crystal  system  functional  remark  result
a 5-layer stack of WS2 in AbA BcB CbC AcA CbC stacking  sites lettered from the bottom, anions in capitals  HSE06 on r2SCAN+rVV10 geometries  not checked against measurements  conduction band minimum relative to the vacuum above (at K) -3.852 eV; share of the conduction band minimum on layer 1 from the bottom 0.00 %; share of the conduction band minimum on layer 2 from the bottom 0.00 %; share of the conduction band minimum on layer 3 from the bottom 0.00 %; share of the conduction band minimum on layer 4 from the bottom 100 %; share of the conduction band minimum on layer 5 from the bottom 0.00 %
5-layer stack of MoS2 in AbA CaC AcA CaC AcA stacking  sites lettered from the bottom, anions in capitals  HSE06 on r2SCAN+rVV10 geometries  not checked against measurements  conduction band minimum relative to the vacuum above (at K) -4.219 eV; share of the conduction band minimum on layer 1 from the bottom 0.00 %; share of the conduction band minimum on layer 2 from the bottom 33 %; share of the conduction band minimum on layer 3 from the bottom 33 %; share of the conduction band minimum on layer 4 from the bottom 33 %; share of the conduction band minimum on layer 5 from the bottom 0.00 %
5-layer stack of BN in Ab Ca Ab Bc Ca stacking  sites lettered from the bottom, anions in capitals  HSE06 on r2SCAN+rVV10 geometries  not checked against measurements  conduction band minimum relative to the vacuum above (at M) -0.862 eV; share of the conduction band minimum on layer 1 from the bottom 1 %; share of the conduction band minimum on layer 2 from the bottom 7 %; share of the conduction band minimum on layer 3 from the bottom 23 %; share of the conduction band minimum on layer 4 from the bottom 40 %; share of the conduction band minimum on layer 5 from the bottom 29 %
5-layer stack of WSe2 in AbA CaC BcB CbC BaB stacking  sites lettered from the bottom, anions in capitals  HSE06 on r2SCAN+rVV10 geometries  not checked against measurements  conduction band minimum relative to the vacuum above (at 0.53 of the way from Γ to K) -3.640 eV; share of the conduction band minimum on layer 1 from the bottom 3 %; share of the conduction band minimum on layer 2 from the bottom 16 %; share of the conduction band minimum on layer 3 from the bottom 38 %; share of the conduction band minimum on layer 4 from the bottom 34 %; share of the conduction band minimum on layer 5 from the bottom 9 %